Simulation summary

Within r2SCAN ΔSCF on r2SCAN+rVV10 geometries, a surface Cu atom (bonded to 9 Cu, and to N of the adsorbate; 0.2 Å above the adsorbate-free surface's top heavy atom) beside intact adsorbed imidazole on Cu(111) (clean surface) (adsorbed at an areal density of 1.14/nm²) (remark: its lab check passed, but had no case like this) is found to have a BE(Cu 2p3/2) relative to the Fermi edge with single-line experimental calibration of 932.56 eV, a Cu 2p3/2 CLS relative to the substrate component of -0.24 eV, a Cu 2p3/2 BE shift from the substrate line (initial-state part only) of -0.11 eV and a Cu 2p3/2 XPS shift due to final-state effects, measured from the substrate's own peak of -0.13 eV.